DFT results

compound; space group; case; method; remark; result
amorphous In-Ga oxide (In:Ga = 1:2); -; "In atom (bonded to 5 O; to 6 O without the defect; 3.99 Å from the defect) at interstitial H (charge -1; as H on metal; nearest metals Ga at 1.6 Å, In at 1.9 Å, Ga at 2.9 Å, Ga at 3.3 Å and In at 3.6 Å)"; r²SCAN; "such values missed their lab check, which had only other elements; a learned potential made the glass; usually not the lowest form at this charge"; "QCC C_Q for In-115 162 MHz; asymmetry parameter η of the electric field gradient tensor 0.58"
α-quartz silica; P3221, #154; complex formed by a C substitutional on O and an As substitutional on Si, M_tot = 0 μ_B at q = +1, M_tot = 1 μ_B at q = 0; HISS; "it has rearranged away from the named sites; the same atoms are lower as another defect; this method missed its lab check"; "E(+/0) - E_VBM 3.58 eV; E_CBM - E(+/0) 5.39 eV"
diamond cubic silicon; -; complex formed by Se at a substitutional site and S at a substitutional site, M_tot = 1 μ_B at q = +1, M_tot = 0 μ_B at q = 0; HISS; "depends on the cell's size; such values missed their lab check"; "vertical emission energy for radiative electron capture at charge state +1 0.10 eV; vertical absorption energy for exciting an electron from the defect at charge 0 to the conduction band 0.12 eV; photon energy of vertical emission on hole capture at charge 0, if radiative 1.30 eV; vertical valence-band-to-defect transition energy, initial charge +1 1.32 eV"
fluorinated (10-10) facet of wurtzite-phase ZnO carrying 11.9 F per square nanometre; -; ligand transfer F* + WCl6 → Cl* + WFCl5, which hands Cl to a top Zn atom (originally bonded to 4 F and 1 O), cell area 1.34 nm²; transition-state theory on rev-vdW-DF2//r2SCAN+rVV10; "r2SCAN+rVV10 missed its lab check on barriers; the surface is metastable, as it has a lower form"; "log10 of the pseudo-first-order rate constant in s⁻¹ per free site, from the gas at 1 Torr and 150 °C -2.4; log10 of the pseudo-first-order rate constant in s⁻¹ per free site, from the gas at 1 Torr and 250 °C -1.8; log10 of the pseudo-first-order rate constant in s⁻¹ per free site, from the gas at 1 Torr and 350 °C -1.4; log10 k_ads→TS (s⁻¹) at 150 °C, adsorbed state as reactant 5.1; log10 k_ads→TS (s⁻¹) at 250 °C, adsorbed state as reactant 6.5; log10 k_ads→TS (s⁻¹) at 350 °C, adsorbed state as reactant 7.4"
Ge4SeS3; P-1, #2; Er substitutional on Ge, ordered alloy, Wyckoff site 2i with 3 S neighbors at an average distance of 2.44 Å, chemical potentials of the pure elements; HSE06; "the guest's 4f shell is frozen; not checked against measurements"; "formation energy with the Fermi level at midgap -3.73 eV; stable charge state q at midgap E_F 1 e; E_f(q = +1, E_F = E_VBM) -4.55 eV"
clean Mo(110); -; "band of the in-plane vibration of H bonded to three Mo (mixed with the up-and-down vibration of H bonded to three Mo; the higher in wavenumber of 2 such; one mode per cell) at the reacting site after the step SiHMe3 → SiMe3* + H*, simulation cell of 1.1 nm²"; rev-vdW-DF2; "not checked against measurements; the product may have lower forms"; IR intensity per cell with the field normal to the surface 0.5 km/mol
the reaction Si3H8* + F* → SiH3SiH2SiH2* + HF* on Si-terminated tetragonal MoSi2(112) precovered with 14.5 F per nm²; -; 1.24 nm² cell; r2SCAN+rVV10//rev-vdW-DF2; "the same calculation in rev-vdW-DF2 missed its lab check on clean surfaces' barriers; the layer has a lower arrangement that the search missed; the barrier may be far too high, as the path may not begin at the reactant's lowest pose; the surface itself rearranges; the layer rearranges into a higher form than its reference, and a lower one may exist; may include a further rebuilding of the surface"; ΔE_a,app (covered − clean), with gas-phase reference states 2.02 eV
amorphous indium gallium zinc oxide with an atomic ratio of In:Ga:Zn = 2:3:1; -; Ga atom (bonded to 5 O at 1.89 to 1.99 Å), defect-free quenched configuration #3; r2SCAN with semicore states; "such values missed their lab check; a learned potential made the glass"; C_Q(⁷¹Ga) 24.8 MHz
F-covered ZrN(100) at a coverage of 9.5 F atoms/nm², starting from the clean surface; -; cell area 0.84 nm²; r2SCAN+rVV10; "a rebuilt layer, which a real surface needn't reach; its electronic state is in doubt"; "work function (WF) 5.36 eV; shift in work function (ΔΦ) caused by the surface modification 3.07 eV"
In3AlAs4; P-43m; Ca on Al's site, an ordered alloy; DD-RSH-CAM; "spin-orbit coupling matters here, and is left out; may be too deep; not converged with the cell's size; this method missed its lab check"; "E(0/−) - E_VBM 0.04 eV; E_CBM - E(0/−) 1.11 eV"
amorphous indium gallium zinc oxide with an atomic ratio of In:Ga:Zn = 3:1:1; -; "O atom (bonded to 1 In, 2 Ga and 1 Zn; 3.99 Å from the defect) at interstitial H (charge -1; as a hydroxyl; nearest metals Zn at 2.3 Å, In at 2.4 Å, In at 2.5 Å, In at 3.0 Å and In at 3.2 Å)"; r²SCAN; "such values missed their lab check; a learned potential made the glass; it may ionize in a larger cell; metals trap two of the electrons, and in HSE06 such forms are almost never as stable as charge +1"; "¹⁷O QCC (C_Q) 3.48 MHz; asymmetry parameter η of the electric field gradient tensor 0.88"
gas-phase insertion Pt(CH3)2(cod) + SiHCl → Pt(SiHClCH3)(CH3)(cod); -; cod: 1,5-cyclooctadiene; r2SCAN-D4//ωB97X-D3(BJ); the same calculation in ωB97M-V missed its lab check on transition metals' reaction enthalpies; reaction enthalpy ΔH_r (298 K) -316.2 kJ/mol